## ThSi (No. 62), substitutional Y impurity at the Th site, site fraction 1/16
DFT-r2SCAN results
density of states within about 0.4 eV of the Fermi energy: 0.657 states/eV per atom

## Hf3S5Se (R3), sheet, 2 layers
PBE+D3(BJ) results
E_vac − E_CBM: 5.14 eV

## (010) ordered Ga0.5Al0.5As surface (No. 8), thickness t = 4.0 Å
DFT-PBEsol results
E_vac − E_CBM: 3.78 eV

## SnHfSe4 (No. 10)
PBE+D3(BJ) results
volume: 25.1 Å3/atom

## In3AlO6 (Cm)
r²SCAN+D4 results
volume: 12.0 Å3/atom

## Co2NiAl (I4/mmm), (100) surface, 3.6 Å film
DFT-PBE results
magnetization M: 0.87 μ_B/atom

## GeHfSiN4 (No. 6)
PET-OMAD-S (machine-learned potential) results
modulus of rigidity (Hill average): 55.93 GPa
polycrystalline Young's modulus (Hill): 152.4 GPa
highest phonon frequency at q = 0 for the cell used in the calculation: 968.2 cm-1
Poisson's ratio (Hill): 0.362
isotropic aggregate VP: 6.482 km s⁻¹
transverse elastic wave velocity in the polycrystal: 3.014 km s⁻¹

## (100) Cu2MoTi surface (No. 31), thickness t = 8.8 Å
DFT-PBEsol results
density of states within about 0.2 eV of the Fermi energy: 0.912 states/eV per atom